Calculated properties

compound	symmetry	case	theory	remark	result
MoNiGa	#189	fixed TaNiGa cell	hybrid DFT (HSE06)	-	computed band gap 0.0 eV
BaCu$_{2}$HfTe$_{4}$	#23	-	PET-OMAD-S (machine-learned potential)	-	atomic volume 31 Å^3/atom
ZnNiSb$_{2}$	#164	-	DFT-PBEsol	-	density of states within about 0.2 eV of the Fermi energy 0.398 states/eV per atom; Fermi-surface average of v$_{F}$ 6.202 10⁵ m/s; modulus of rigidity (Hill average) 39.91 GPa; polycrystalline Young's modulus (Hill) 104.3 GPa; elastic modulus C$_{11}$ 145.3 GPa; elastic modulus C$_{12}$ 70.70 GPa
ScInY$_{2}$N$_{4}$	#12	-	PET-OMat-S (machine-learned potential)	-	lowest Γ-point phonon frequency excluding acoustic modes (imaginary reported as negative) 108.3 cm⁻¹; Tr(κ$_{L}$)/3 at 300 K 7.610 W/(m K); Tr(κ$_{L}$)/3 at 300 K with zero isotopic mass variance 7.613 W/(m K)
ZnCd$_{2}$	#225	-	AM05	doubtful	density of states within about 0.2 eV of the Fermi energy 0.342 states/eV per atom; Fermi-surface average of v$_{F}$ 13.13 10⁵ m/s
defect chalcopyrite manganese gallium selenide	-	-	DFT-PBEsol	-	heat of formation -0.5 eV atom⁻¹
HfMnCuRh	#216	-	DFT (r2SCAN)	-	ρ 10.71 g/cc; average nearest-neighbor distance 2.721 Å; cell length a 6.283 Å; average distance from the Cu site to its 8 nearest neighbors 2.721 Å
TiMnRhGe	#216	(001)-plane biaxial strain: +1.6%	hybrid DFT (HSE06)	-	atomic volume 13 Å^3/atom